Calculated properties

According to vdW-DF2, PoTeSe₄ (P2/m) (remark: doubtful: the gap is so narrow that the bands may be crossed or inverted) has a calculated energy gap of 0.02 eV.

According to PBEsol, In₃AlAs₂Bi₂ (P3m1) has a V/N of 31.3 Å³/atom.